Al4ZrC4 (P-3m1), -1% uniaxial strain along [1-100] by SevenNet-0 (machine-learned potential) -> mean atomic volume 11.9 Å^3/atom